Computed values

## half-Heusler MgNiBi (F-43m)
r²SCAN results
computed band gap: 0.00 eV

## Ta3Ge5Si (C2), (001) surface, t_film = 6.8 Å
GGA-PBE results
mean distance to the nearest neighbour: 2.661 Å
distance between the film's outermost nuclei: 4.895 Å
shortest distance between two atoms: 2.554 Å

## NbVN2 (P3m1), (11-20) surface, 9.2 Å film
GGA-PBEsol results
surface energy: 1.69 J/m²

## ordered HgS0.5Te0.5 (P-4m2), bromine-for-sulfur substitution (Br(S)), biaxial ε_∥ = -0.5% on (001), 25% Br
GGA-PBE results
lattice constant a: 4.461 Å
lattice constant c: 6.599 Å
mean distance from the doped site to its 4 nearest neighbours: 3.068 Å
change in volume per atom: 3.975 %

## PdZn3 (P-6m2), neutral vacant zinc site (Va(Zn)) (next to 12 Zn), 36-atom supercell
LDA results
density of states within about 0.4 eV of the Fermi level: 0.337 states/eV per atom

## Ga2AlAs3 (Cm), (010) surface, t_film = 12.1 Å
MACE-MPA-0 (machine-learned potential) results
surface energy: 0.62 J/m²

## monoclinic gallia, tin-for-gallium substitution (Sn(Ga)) (4-fold site), dopant: Sn, 12.5%
HSE06 results
remark: doubtful: the moment doesn't fit the electron count, so bands are partly filled on this k-mesh
computed widest gap near the Fermi level: 2.365 eV
computed gap between filled and empty levels: 0.000 eV
net spin moment of the cell: 0.750 μB
largest spin moment on one atom: 0.230 μB
measured: undoped Ga2O3 (β, C2/m): band gap = 4.6 eV

## ordered MoSe0.75Te1.25 (Cm)
r²SCAN results
computed widest gap near the Fermi level: 0.751 eV
computed gap between filled and empty levels: 0.751 eV

## Pd4Sb4TeSe3 (R3)
PET-MAD-S 1.6 (machine-learned potential) results
shear modulus (Hill average): 29.91 GPa
Young's modulus (Hill average): 79.63 GPa
highest zone-centre vibration of the computed cell: 192.4 cm⁻¹
energy of mixing from PdSbSe and PdSbTe in the P213 structure: 8.924 meV/atom
Poisson's ratio (Hill average): 0.331
longitudinal speed of sound in a polycrystal: 3.878 km/s

## orthorhombic ZnSb (Pbca), (001) surface, 12.1 Å film
PET-OMat-S (machine-learned potential) results
surface energy: 0.24 J/m²

## Na4Mg2Se3S (Fmm2)
GGA-PBEsol results
shear modulus (Hill average): 10.78 GPa
Young's modulus (Hill average): 28.22 GPa
highest zone-centre vibration of the computed cell: 310.7 cm⁻¹
energy of mixing from Na2MgSe2 and Na2MgS2 in the P-4m2 structure: 1.333 meV/atom
Poisson's ratio (Hill average): 0.309
longitudinal speed of sound in a polycrystal: 3.928 km/s

## LiCl (Immm), Se substituting for Cl, under +1.5% of biaxial strain in the (110) plane, 1 in 27
HSE06 results
computed widest gap near the Fermi level: 4.608 eV
computed gap between filled and empty levels: 1.537 eV
net spin moment of the cell: 1 μB
largest spin moment on one atom: 0.498 μB
measured: undoped LiCl (NaCl structure, Fm-3m): band gap = 9.4 eV

## TiSnSe4 (P2/m)
vdW-DF2 results
remark: doubtful: it includes the strain energy of another functional's geometry
energy of formation: -0.64 eV per atom

## Si2CO2, Ga substituting for Si in a sheet, 1 in 8
GGA-PBE results
remark: doubtful
work function: 6.87 eV

## FePtGa2 (P4/mmm), (110) surface, t_film = 8.4 Å
PW91 results
remark: doubtful: it includes the strain energy of another functional's geometry
surface energy: 1.10 J/m²

## orthorhombic tridymite (silicon dioxide) (C2221), (110) surface, t_film = 4.4 Å
HSE06 results
computed band gap: 7.26 eV
measured: bulk SiO2 (amorphous): band gap = 9.1 eV

## Si3H (P-3m1), 2D sheet, 2-layer slab
LDA results
ionization potential: 4.71 eV

## GeSb2SeTe3, 2D sheet
HSE06 results
remark: doubtful
ionization potential: 5.11 eV

## molybdic oxide-II, 2D sheet, 2-layer slab
vdW-DF2 results
hole mass (harmonic mean over directions): 1.260 m_e

## RuGe (Pm-3m), Pd substituting for Ru, 1 in 16
optB88-vdW results
remark: doubtful: it includes the strain energy of another functional's geometry
substitution energy: 0.03 eV

## gallium(III) phosphide (P3m1), germanium-for-phosphorus substitution (Ge(P)), 1 out of 18
LDA results
computed widest gap near the Fermi level: 0.932 eV
computed gap between filled and empty levels: 0.000 eV
measured: undoped GaP (F-43m): band gap = 2.24 eV (300 K)

## AlTaO4, (001) film, about 10 Å thick, with Se for the outermost O
HSEsol results
ionization potential: 6.59 eV

## ordered Si0.5Ge2.5N4 (Pm, monoclinic), Ge-site Ce (site 5 of 5), site fraction 1/10
GGA-PBEsol results
lattice constant a: 8.164 Å
lattice constant b: 3.087 Å
mean distance from the doped site to its 4 nearest neighbours: 2.138 Å
change in volume per atom: 4.854 %

## InAlAs2 (P3m1), (11-20) surface, 8.3 Å film
r²SCAN results
surface energy: 0.58 J/m²

## ilmenite potassium metaantimonate, (10-11) surface, t_film = 18.2 Å
r2SCAN+D3(BJ) results
electron affinity: 1.81 eV

## PtNiGe2 (Pmc21), (010) surface, t_film = 11.9 Å
PW91 results
remark: doubtful: it includes the strain energy of another functional's geometry
surface energy: 1.67 J/m²

## PdTa2S3Se3 (Cm), 2D sheet, 2-layer slab
LDA results
remark: doubtful
work function: 5.70 eV

## aluminium oxide (R3m)
HSE06 results
computed band gap: 6.10 eV
measured: Al2O3 (hR10, R-3c): band gap = 8.7 eV (ceramic, >99% purity)

## Ge4SOSeTe (Pm)
r²SCAN results
computed band gap: 0.61 eV

## ZrSiC2 (R3m), (11-20) surface, t_film = 9.9 Å
PET-MAD-S 1.6 (machine-learned potential) results
surface energy: 1.19 J/m²

## Si8CGe7 (P1), neutral vacant silicon site (Va(Si)) (site 4 of 4), pure-element reservoirs, 32-atom supercell
GGA-PBEsol results
defect formation energy: 2.34 eV

## ordered W0.5Mo0.5N (P3m1)
PET-OMat-S (machine-learned potential) results
shear modulus (Hill average): 65.90 GPa
Young's modulus (Hill average): 183.2 GPa
elastic constant C11: 337.2 GPa
elastic constant C12: 218.5 GPa
elastic constant C13: 207.9 GPa
elastic constant C33: 629.8 GPa